Within PBEsol ΔSCF on r²SCAN+rVV10 geometries, a surface Co atom (bonded to 9 Co, and to 2 C and O of the adsorbate; 0.1 Å above the adsorbate-free surface's top heavy atom) beside intact adsorbed acetylacetone (enol) on bare Co(0001) surface (coverage 1.19 per nm²) (remark: its lab check passed, but had no case like this; about the mean of a spin-split line) is found to have a Co 2p3/2 CLS relative to the substrate component of -0.15 eV.
A Zn atom (in CH3Zn; bonded to C, and to 3 Rh of the surface) of reacted ZnMe2 (split into CH3Zn (on Rh) and CH3 (on Rh)) on bare Rh(111) surface (coverage 1.01 per nm²) was studied in r²SCAN+rVV10 (remark: other products may be lower), where its bonded Zn–C distance equals 1.94 Å, its distance from Zn to the nearest surface Rh atom equals 2.57 Å, its maximum Zn–Rh bond distance to the substrate equals 2.59 Å and its z coordinate relative to the highest non-hydrogen atom of the slab without adsorbate equals 2.1 Å.
The reaction [C5H13O2Si]* + Hf(OtBu)4 → OtBu* + [C5H13O2Si]Hf(OtBu)3* (Hf(OtBu)4 = tetrakis(tert-butoxo)hafnium) at a full inhibitor layer of trimethoxy(propyl)silane (bound by Si(nPr)(OMe)3 → SiC5H13O2* + CH2O* + ½ H2; 2.0 per nm²) on pristine W(110) (1.48 nm² cell, gas at 10 Pa) was studied in transition-state theory on r²SCAN+rVV10 (remark: not checked against measurements; from a constrained structure, not a true saddle; with estimated vibrations), where its log10 of the forward prefactor in s⁻¹ at 250 °C, with the adsorbed state as the initial state equals 9.7 and its log10(k/s⁻¹) from the adsorbed state at 250 °C equals -41.2.
the gas-phase reaction Mg(acac)2(NMe3) → Mg(acac)2 + NMe3 (acac: acetylacetonato) was studied in a collision-limit estimate on ωB97M-V//PBE0-D3(BJ) (remark: not checked against measurements), where its log10 k$_{∞}$ (s⁻¹), upper bound, 200 °C equals 10.7, its log10 k$_{∞}$ (s⁻¹), upper bound, 300 °C equals 12.0 and its log10 k$_{∞}$ (s⁻¹), upper bound, 400 °C equals 12.9.
Within DFT (LDA), BaZrO$_{3}$ with the perovskite structure ((111) film at -2% biaxial strain, space group P-1, pseudocubic axes a ≤ b ≤ c) (remark: the same calculation in PBEsol on the r2SCAN+rVV10 structure missed its lab check) is found to have an optical dielectric constant ε$_{opt}$ (E ∥ a) of 4.92, an ion-clamped dielectric constant along b of 4.96 and a cc component of the high-frequency dielectric tensor ε$_{∞}$ of 4.98.
the (11$\bar{2}$0)-oriented 180° domain wall in InN with the wurtzite structure (the armchair inversion boundary) was studied in LDA on r²SCAN+rVV10 geometries (remark: not checked against measurements; one structure has almost no gap), where its domain wall energy equals 263.4 mJ/m² and its domain-wall motion barrier per unit wall area equals 215.5 mJ/m².
Within ωB97M-V/SMD//B3LYP-D4 with no outer waters, aqueous [MoO3F2(H2O)]²⁻ (distorted octahedral, singlet) is found to have a Mo-F bond order (Wiberg) of 0.36, a lowest molybdenum–oxido Wiberg bond order of 1.45, a highest Mo–oxo Wiberg bond order of 1.50 and a Wiberg bond index (WBI) of the Mo–water bond of 0.12.
Within PBEsol + non-self-consistent spin-orbit coupling on rescaled r²SCAN geometries, a free-standing 1.12 nm thick (10-10) film of MoP (molybdenum phosphide) in P$\bar{6}$m2 (8 atomic layers, unlike faces with the top one P-terminated, with 9.7 Cl atoms/nm² adsorbed in an ordered layer on the top face, 300 K, current along [1-210]) (remark: not checked against measurements; the adsorbed atoms are so close that they probably repel and overlap) is found to have a ballistic-limit G/W of 7.62 G₀/nm, a G$_{ballistic}$/A of 0.530 ×10¹⁵ S/m², a (G$_{bal}$/A)/(G$_{bal}$/A)_bulk of 0.845, an electrical conductivity normalized to the bulk value for the same constant relaxation time of 0.578 and a G$_{bal}$/G$_{bal}$,clean along the same crystal direction of 0.949.